Simulation summary

compound  symmetry  case  theory  remark  result
wurtzite GaN  P63mc  P on N's site next to a vacancy of N, net spin 0 μB at charge +3 and 1 μB at charge +2  HISS  one charge is never the lowest (negative U); such barriers missed their lab check, and real ones can be far lower  classical electron capture barrier at charge +3 from the configuration coordinate diagram 1.49 eV; Marcus barrier for electron capture in charge state +3 1.26 eV; classical barrier to hole trapping by the defect in charge state +2, from configuration-coordinate curves 0.00 eV; Marcus-theory energy barrier to hole capture, initial charge +2 0.00 eV
HfO2 (hafnium dioxide)  Pca21  W at the Hf position (W_Hf), μ_tot(q = 0) = 2 μB, μ_tot(q = -1) = 3 μB  DFT-r2SCAN  from an extrapolated curve; such barriers missed their lab check, and real ones can be far lower  classical electron capture barrier at charge 0 from the configuration coordinate diagram 0.03 eV; Marcus barrier for electron capture in charge state 0 0.04 eV; classical barrier to hole trapping by the defect in charge state -1, from configuration-coordinate curves 2.42 eV; Marcus-theory energy barrier to hole capture, initial charge -1 1.53 eV
4H-carborundum  -  C–Sc defect pair (C_i–Sc_Si), at the k site of Si, total magnetic moment 0 μ_B for q = +3 and 1 μ_B for q = +2  DD-r2SCAN  the same atoms are lower as another defect; one charge is never the lowest (negative U); an unsure charge correction; such barriers missed their lab check, and real ones can be far lower  classical barrier to hole trapping by the defect in charge state +2, from configuration-coordinate curves 0.01 eV; Marcus-theory energy barrier to hole capture, initial charge +2 0.01 eV
cubic scandium(III) oxide  Ia-3  N at the O position (N_O), μ_tot(q = 0) = 1 μB, μ_tot(q = -1) = 0 μB  DFT-r2SCAN  such barriers missed their lab check, and real ones can be far lower  classical electron capture barrier at charge 0 from the configuration coordinate diagram 0.83 eV; Marcus barrier for electron capture in charge state 0 0.91 eV; Marcus-theory energy barrier to hole capture, initial charge -1 0.04 eV